First-principles data

| compound | symmetry | system | theory | remark | electron affinity [eV] | lab value |
|---|---|---|---|---|---|---|
| orthorhombic Sr2Si | Pnma | (101) surface, ending in Sr over Si, from the bulk band edges | DFT (r2SCAN) | - | 2.08 | - |
| Cu$_{2}$ZnSiSeS$_{3}$(010) surface | Cm | outermost layer CuS, subsurface ZnSiSeS, from the bulk band edges | hybrid DFT (HSE06) | - | 3.92 | - |
| Y4Al2O9 | P21/c | (001) surface, ending in half a plane of O over O, Y, Y, O, O, Al, AlO3, Y, Y, O, O, O, O, Y, Y, AlO3, Al, O, O, Y, Y, O and 2 O, from the bulk band edges | DFT (r2SCAN) | - | 1.14 | - |
| LiSrBi(100) surface | Pnma | outermost layer a half layer of Sr, subsurface Li, Bi, Bi, Li, 2 Sr and Li, from the bulk band edges | hybrid DFT (HSE06) | - | 0.76 | - |
| C26H36Cd2N2S6 | P-1 | (010) surface, ending in H over Cd, from the bulk band edges | hybrid DFT (HSE06) | - | 2.25 | - |
| CsSb$_{2}$F$_{7}$(010) surface | C2/c | outermost layer 2 F, subsurface F, from the bulk band edges | hybrid DFT (HSE06) | - | 2.27 | - |
| Al$_{2}$GeSe(001) surface | I$\bar{4}$2d | outermost layer a half layer of Al, subsurface GeSe, from the bulk band edges | hybrid DFT (HSE06) | - | 4.16 | - |
| SrTiO$_{3}$(011) surface | Imma | outermost layer O (out of SrO$_{2}$), subsurface Ti, from the bulk band edges | DFT (r2SCAN) | - | 5.15 | SrTiO3 (Pm-3m): electron affinity 3.9 eV |
| KNd2CuS4 | Cmcm | (130) surface, ending in half a plane of Cu over K, from the bulk band edges | DFT (r2SCAN) | 4f levels left out | 3.23 | - |
| Ca$_{7}$NbSi$_{2}$N$_{9}$(101) surface | P2$_{1}$/m | outermost layer N, subsurface Ca, from the bulk band edges | DFT (r2SCAN) | - | 1.26 | - |
| chalcopyrite AgGaS$_{2}$(102) surface | I$\bar{4}$2d | outermost layer S, subsurface Ag$_{2}$Ga$_{2}$S$_{2}$, from the bulk band edges | DFT (r2SCAN) | - | 4.49 | - |
| C4H10N2O10Zn | C2/c | (001) surface, ending in 2 O over O, N and Zn, from the bulk band edges | r2SCAN+rVV10 | - | 3.98 | - |
| AgCu2TaS4 | P-42m | (001) surface, ending in half a plane of Ag over 2 S, from the bulk band edges | hybrid DFT (HSE06) | - | 2.01 | - |
| La3SnO6 | R-3 | (0001) surface, ending in half a plane of Sn over 3 O, from the bulk band edges | hybrid DFT (HSE06) | - | 0.98 | - |
| rhombohedral CuScO$_{2}$(01$\bar{1}$2) surface | - | outermost layer O, subsurface CuSc, from the bulk band edges | hybrid DFT (HSE06) | - | 1.90 | - |
| CaCoN$_{3}$(001) surface | C2/m | outermost layer N, subsurface N, from the bulk band edges | hybrid DFT (HSE06) | - | 3.19 | - |
| TiSe$_{3}$(001) surface | P2$_{1}$/m | outermost layer 2 Se, subsurface Ti, from the bulk band edges | r2SCAN+rVV10 | - | 4.91 | - |
| RbGd2CuSe4 | Cmcm | (001) surface, ending in RbCuSe over Se, from the bulk band edges | hybrid DFT (HSE06) | - | 2.92 | - |
| Pr2SiO4(CN2) | P-1 | (100) surface, ending in N over Pr, from the bulk band edges | hybrid DFT (HSE06) | 4f levels left out | 0.70 | - |
| triclinic C16H15CdClN2O2S | P-1 | (10-1) surface, outermost layer H, subsurface H (out of CH2), S, C, a half-occupied layer of C, H, CH (out of CH2), CH and C, from the bulk band edges | hybrid DFT (HSE06) | - | 3.41 | - |
| MgO | Fm-3m | (110) surface, ending in half a plane of MgO over MgO, from the bulk band edges | DFT (r2SCAN) | - | -0.12 | MgO (Fm-3m): electron affinity 0.85 eV |
| beta-Zn$_{2}$V$_{2}$O$_{7}$(110) surface | - | outermost layer O, subsurface O and Zn, from the bulk band edges | hybrid DFT (HSE06) | - | 4.72 | - |
| halite (NaCl) | - | (210) facet, outermost layer a half layer of NaCl, subsurface NaCl, from the bulk band edges | DFT (r2SCAN) | - | 1.07 | NaCl (Fm-3m): electron affinity 0.5 eV (single crystal, from Ag vacuum threshold minus Ag contact barrier, internal photoemission threshold) |
| MgZn$_{7}$O$_{8}$(10$\bar{1}$0) surface | P3m1 | outermost layer Zn$_{2}$O$_{2}$, subsurface Zn$_{2}$O$_{2}$ and MgZnO$_{2}$, from the bulk band edges | DFT (r2SCAN) | - | 4.69 | - |